Simulation summary

crystal; space group; case; method; calculated smallest direct gap [eV]; experiment
trigonal ScCu2AlO4; P-3m1; keeping the ScCu2GaO4 lattice; HSE06 hybrid DFT; 3.930; -
monoclinic Mg7ZnO8; P2/m; under 4.5 GPa pressure; LAK; 4.865; -
monoclinic HfSi2O6; C2; (001) biaxial strain, ε = -0.8%; HSE06@PBE; 7.005; -
rhombohedral Bi3SbTe6; R3m; (0001) biaxial strain, ε = -2%; PBE+D3(BJ); 0.273; -
orthorhombic Sn2ZnF6; Immm; -; GLLB-SC; 5.462; -
tetragonal Sr2TiSnO6; P4/mmm; -; DFT (PBEsol); 2.375; -
orthorhombic AlB3N4; Amm2; under 1.5 GPa pressure; DFT-LDA; 2.527; -
antifluorite dimagnesium germanide; -; -; HSE06 hybrid DFT; 1.606; smallest direct gap 1.64 eV (antifluorite, E0 transition at k = 0, tentative assignment, electroreflectance)